| Compound | Space group | Method | Result | experiment |
|---|---|---|---|---|
| BaLiLuSe<sub>3</sub> | #63 | r2SCAN+rVV10 | calculated density 6.07 g/cm^3; E<sub>compound</sub> − E<sub>competing</sub> phases -19 meV/atom; E<sub>coh</sub> 4.85 eV per atom | - |
| Cd<sub>2</sub>IP | #33 | r2SCAN | calculated density 4.92 g/cm^3; E<sub>compound</sub> − E<sub>competing</sub> phases -18 meV/atom; E<sub>coh</sub> 2.10 eV per atom | - |
| CN<sub>2</sub>OSr<sub>2</sub> | #166 | r2SCAN | calculated density 3.79 g/cm^3; E<sub>compound</sub> − E<sub>competing</sub> phases 27 meV/atom; E<sub>coh</sub> 5.56 eV per atom | - |
| GeLi<sub>6</sub>Tl | #123 | r2SCAN | calculated density 4.00 g/cm^3; E<sub>compound</sub> − E<sub>competing</sub> phases 19 meV/atom; E<sub>coh</sub> 2.23 eV per atom; total DOS at the Fermi energy 0.32 per eV per atom | - |
| AgCdF3 | #161 | r2SCAN | calculated density 6.13 g/cm^3; E<sub>compound</sub> − E<sub>competing</sub> phases 41 meV/atom; E<sub>coh</sub> 3.23 eV per atom | - |
| wurtzite ZnTe | P63mc | r2SCAN+rVV10 | calculated density 5.70 g/cm^3; E<sub>compound</sub> − E<sub>competing</sub> phases 6 meV/atom; E<sub>coh</sub> 2.62 eV per atom | ZnTe (F-43m): density = 5.7 g/cm³ (300 K), cohesive energy = 2.4 eV per atom |
| LiYGe | P-62m | r2SCAN | calculated density 4.56 g/cm^3; E<sub>compound</sub> − E<sub>competing</sub> phases -88 meV/atom; E<sub>coh</sub> 4.01 eV per atom; total DOS at the Fermi energy 0.04 per eV per atom | - |
| MoSeTe<sub>3</sub>W | #6 | optB86b-vdW | calculated density 8.48 g/cm^3; E<sub>compound</sub> − E<sub>competing</sub> phases 28 meV/atom | - |
| BaC4O4 | C2/m | r2SCAN+rVV10 | calculated density 3.26 g/cm^3; E<sub>compound</sub> − E<sub>competing</sub> phases 346 meV/atom; E<sub>coh</sub> 6.21 eV per atom | - |
| Ba<sub>8</sub>CaO<sub>18</sub>Te<sub>3</sub> | #14 | r2SCAN | calculated density 6.28 g/cm^3; E<sub>compound</sub> − E<sub>competing</sub> phases 8 meV/atom; E<sub>coh</sub> 5.08 eV per atom | - |
| Pt<sub>2</sub>Se<sub>3</sub>Tl | #164 | r2SCAN+rVV10 | calculated density 10.00 g/cm^3; E<sub>compound</sub> − E<sub>competing</sub> phases -64 meV/atom; E<sub>coh</sub> 4.28 eV per atom | - |
| WC-type MoN | #187 | r2SCAN | calculated density 9.02 g/cm^3; E<sub>compound</sub> − E<sub>competing</sub> phases 91 meV/atom; total DOS at the Fermi energy 0.53 per eV per atom | MoN (hexagonal): density = 9.18 g/cm³ (theoretical density) |
| CdCsKPb | #11 | r2SCAN | calculated density 4.73 g/cm^3; E<sub>compound</sub> − E<sub>competing</sub> phases 4 meV/atom; E<sub>coh</sub> 1.63 eV per atom | - |
| ClF<sub>6</sub>OV | #6 | r2SCAN+D4 | calculated density 2.66 g/cm^3; E<sub>compound</sub> − E<sub>competing</sub> phases 172 meV/atom | - |
| RuTh<sub>3</sub> | #121 | r2SCAN | calculated density 12.22 g/cm^3; E<sub>compound</sub> − E<sub>competing</sub> phases 95 meV/atom; E<sub>coh</sub> 6.28 eV per atom; total DOS at the Fermi energy 1.09 per eV per atom | - |
| CdIn<sub>2</sub> | #139 | r2SCAN | calculated density 7.63 g/cm^3; E<sub>coh</sub> 1.93 eV per atom; total DOS at the Fermi energy 0.42 per eV per atom | - |
| ScPdH3 | Cmcm | r2SCAN | calculated density 5.72 g/cm^3; E<sub>compound</sub> − E<sub>competing</sub> phases 50 meV/atom; E<sub>coh</sub> 3.54 eV per atom; total DOS at the Fermi energy 0.28 per eV per atom | - |
| BrMgS<sub>2</sub>Sb | #12 | rev-vdW-DF2 | calculated density 4.13 g/cm^3; E<sub>compound</sub> − E<sub>competing</sub> phases -25 meV/atom | - |
| Al<sub>7</sub>Au<sub>8</sub>InNa<sub>2</sub> | #23 | r2SCAN | calculated density 8.42 g/cm^3; E<sub>compound</sub> − E<sub>competing</sub> phases 26 meV/atom; E<sub>coh</sub> 3.61 eV per atom; total DOS at the Fermi energy 0.21 per eV per atom | - |
| NaSrPdH3 | Imm2 | r2SCAN | calculated density 4.14 g/cm^3; E<sub>coh</sub> 2.70 eV per atom; total DOS at the Fermi energy 0.284 per eV per atom | - |
| La<sub>2</sub>O<sub>15</sub>Si<sub>6</sub> | #167 | r2SCAN | calculated density 3.64 g/cm^3; E<sub>coh</sub> 6.63 eV per atom | - |
| As<sub>3</sub>Be<sub>2</sub>Ca<sub>2</sub>Cu | #156 | r2SCAN+rVV10 | calculated density 4.32 g/cm^3; E<sub>compound</sub> − E<sub>competing</sub> phases 42 meV/atom; E<sub>coh</sub> 3.98 eV per atom; total DOS at the Fermi energy 0.06 per eV per atom | - |
| BNbRu | #189 | r2SCAN | calculated density 9.27 g/cm^3; E<sub>coh</sub> 6.89 eV per atom; total DOS at the Fermi energy 0.552 per eV per atom | - |
| Cs<sub>9</sub>Mo<sub>6</sub>O<sub>40</sub>Re<sub>5</sub> | #1 | r2SCAN | calculated density 4.26 g/cm^3; E<sub>compound</sub> − E<sub>competing</sub> phases 35 meV/atom; E<sub>coh</sub> 5.29 eV per atom | - |
| O<sub>4</sub>SbSc | #65 | r2SCAN | calculated density 5.39 g/cm^3 | - |
| Te<sub>4</sub>Ti<sub>5</sub> | #87 | r2SCAN | calculated density 6.38 g/cm^3; total DOS at the Fermi energy 0.66 per eV per atom | - |
| Al<sub>3</sub>Mn<sub>2</sub>Th | #191 | r2SCAN | calculated density 6.45 g/cm^3; E<sub>compound</sub> − E<sub>competing</sub> phases -35 meV/atom; E<sub>coh</sub> 4.27 eV per atom; total DOS at the Fermi energy 0.50 per eV per atom | - |
| CaIrSi<sub>3</sub> | #107 | r2SCAN | calculated density 6.08 g/cm^3; E<sub>compound</sub> − E<sub>competing</sub> phases -5 meV/atom; E<sub>coh</sub> 5.31 eV per atom; total DOS at the Fermi energy 0.37 per eV per atom | - |
| BeLi<sub>6</sub>O<sub>4</sub> | #115 | r2SCAN | calculated density 2.27 g/cm^3; E<sub>compound</sub> − E<sub>competing</sub> phases 152 meV/atom; E<sub>coh</sub> 4.25 eV per atom | - |
| GeRuY | #129 | r2SCAN | calculated density 7.33 g/cm^3; E<sub>compound</sub> − E<sub>competing</sub> phases 46 meV/atom; E<sub>coh</sub> 5.53 eV per atom; total DOS at the Fermi energy 0.62 per eV per atom | - |
| epsilon-Fe<sub>2</sub>N | - | r2SCAN | calculated density 6.90 g/cm^3; E<sub>compound</sub> − E<sub>competing</sub> phases 102 meV/atom; E<sub>coh</sub> 4.71 eV per atom; total DOS at the Fermi energy 0.47 per eV per atom | Fe2N (phase not stated): density = 7.08 g/cm³ (X-ray density) |
| Cl<sub>3</sub>NaSn | #161 | PBEsol | calculated density 2.93 g/cm^3 | - |